compound & symmetry & case & functional & remark & result \\
\hline
decomposition of chemisorbed or physisorbed HfNBr$_2$ to surface-bound HfNBr and Br on Hf/N-terminated HfN(100) & - & - & optB88-vdW//rev-vdW-DF2 & this method puts whole depositions too far uphill; the program warned about an electronic state & reaction energy for separately adsorbed reactants and products 0.34 eV \\
amorphous InGaZnO$_4$ surface with an OH density of 6.9 nm⁻² & - & reaction C4H9S* → C4H8 + S* + H* at a full inhibitor layer of butanethiol (bound by BuSH + OH* → C4H9S* + H2O; 5.2 per nm²), supercell area of 1.16 nm² & transition-state theory on HSE06-D3(BJ)//r²SCAN+rVV10 & r2SCAN+rVV10 missed its lab check on layers' densities and losses; one patch of a glass that a learned potential made; other bonds change too; the loss may only thin the layer; the slab has a lower form; with estimated vibrations & log10(r$_{net}$ / s⁻¹) per site at 150 °C, competing reactions neglected -11.8; log10(r$_{net}$ / s⁻¹) per site at 250 °C, competing reactions neglected -7.1; log10(r$_{net}$ / s⁻¹) per site at 350 °C, competing reactions neglected -3.8; log10(r$_{net}$ / s⁻¹) per site at 450 °C, competing reactions neglected -1.5 \\
non-crystalline In-Zn oxide of metal composition In:Zn = 1:3 & - & O atom (neighbours Zn at 1.92 Å (which has 4 O), Zn at 1.94 Å (4 O), In at 2.05 Å (3 O); 2.83 Å from the defect) at an O vacancy (charge +1; the missing O was bonded to 2 In and 2 Zn; nearest metals In at 1.8 Å, In at 2.3 Å, Zn at 2.5 Å, Zn at 2.9 Å and Zn at 2.9 Å) & DFT (r2SCAN) & a learned potential made the glass; it may ionize in a larger cell; this form is never the stable one in HSE06 & site-projected s spin magnetisation (PAW sphere) 0.008 electrons; l = 1 projected spin population in the atom's PAW augmentation sphere 0.096 electrons \\
gas-phase dissociative ionization e⁻ + dmp → (CH3)2NCH2CH2 + CH2⁺ + 2 e⁻ & - & parent molecule: 3-dimethylaminopropyl radical & PBE0-D3(BJ)//ωB97X-D3(BJ) & not checked against measurements & reaction threshold energy from thermochemistry at 0 K 14.64 eV \\
quartz (SiO$_2$) & P3$_2$21 & (F$_\text{O}$ + F$_\text{O}$) complex, lowest-energy configuration for each charge state & hybrid DFT (HSE06) & the pair may not be bound; its two charges lie on unlike sites or axes; not checked against measurements & trap level E$_t$ − E$_v$ (+2/0) 3.34 eV; shift per unit pressure of the (+2/0) defect level measured from the valence band edge, E$_T$ − E$_V$ 85 meV/GPa; pressure derivative of the (+2/0) level depth below the conduction-band minimum 20 meV/GPa \\
HfO$_2$ & P2$_1$/c & (100) cleavage, monoclinic baddeleyite phase, a < b < c, β = 100°, cleaved between atomic layers 0.72 Å apart, both surfaces O-terminated & DFT (r2SCAN) & - & cohesive stress at a rigid separation of 0.15 Å 26.2 GPa; cohesive stress at a rigid separation of 0.3 Å 37.7 GPa; cohesive stress at a rigid separation of 0.45 Å 40.7 GPa; cohesive stress at a rigid separation of 0.6 Å 38.7 GPa; cohesive stress at a rigid separation of 0.8 Å 33.0 GPa; cohesive stress at a rigid separation of 1.05 Å 24.5 GPa \\
amorphous Si$_3$N$_4$ surface with 4.3 NH$_2$ nm⁻² and 4.3 NH nm⁻² & - & reaction N-H* + HfCpCl3 → N-Hf(C5H5)Cl2* + HCl (HfCpCl3 = trichloro(cyclopentadienyl)hafnium) at a full inhibitor layer of acetic acid (bound by AcOH + NH2* → C2H3O2* + NH3; 4.3 per nm²), 10 Pa gas pressure, 1.16 nm² cell & transition-state theory on HSE06-D3(BJ)//r²SCAN+rVV10 & not checked against measurements; its edge-sharing tetrahedra may be unusually reactive; one patch of a glass that a learned potential made; the slab has a lower form; with estimated vibrations & log10 k$_{fwd}$ (k$_{fwd}$ in s⁻¹, adsorbed reactant) at 250 °C -4.6 \\
H-passivated Al$_{0.25}$Ga$_{0.75}$N(0001), except at the reaction site & - & reaction NH2* + H* → NH3(g) (recombinative desorption) at two neighbouring top atoms (Ga-NH2 and Ga-H), θ(H) = 3/4, in-plane cell area 1.04 nm² & HSE06-D3(BJ)//r²SCAN+rVV10 & not checked against measurements; one random arrangement of the alloy; the surface rearranged as it relaxed & reaction energy to the separated products 2.99 eV; energy of reaction to the adsorbed products (desorption not included) 1.11 eV; product desorption energy 1.89 eV \\